Calculated properties

Calculations on an atomic H adsorbate on the Si termination of TaSi₂(10-12) after preadsorption of Ta to an areal density of 17.7 atoms/nm² (1.53 nm² cell) with rev-vdW-DF2 (remark: the layer has a lower arrangement that the search missed) yield a nearest surface Ta distance from adsorbate H of 1.96 Å.